Formula; Space group; Case; Functional; Remark; Result
Fe1 In1 Mg1 O4; Imma; -; r2SCAN+U; -; "F_vib(50 K) 67 meV/atom; F_vib(100 K) 66 meV/atom; F_vib(200 K) 58 meV/atom; F_vib(298 K) 44 meV/atom; F_vib(600 K) -37 meV/atom; F_vib(1000 K) -199 meV/atom"
Cd1 Hg2 S3; Cc; holes; r2SCAN + spin-orbit coupling; The undoped crystal's own electrons and holes change the coefficient by 10 μV/K or more up to 10¹⁹ per cm³ at 600 K and up to 10¹⁹ at 900 K, and the second set's often at heavier doping and lower temperature too. Those values, of which some even have their sign reversed, hang on the gap, and on giving electrons and holes the same relaxation time. r2SCAN usually makes a gap too narrow. HSE06 gives these bands a gap of 0.94 eV; "900 K Seebeck coefficient when doped to 1e+18 carriers per cubic centimeter -111 μV/K; 900 K Seebeck coefficient when doped to 1e+19 carriers per cubic centimeter 186 μV/K; 900 K Seebeck coefficient when doped to 1e+20 carriers per cubic centimeter 317 μV/K; 900 K Seebeck coefficient when doped to 1e+21 carriers per cubic centimeter 140 μV/K"